r²SCAN+SOC gives hexagonal BaCd₅ (P6/mmm) (constrained to the BaAg₅ lattice) (remark: doubtful) a density of states within about 0.2 eV of the Fermi level of 0.356 states/eV per atom.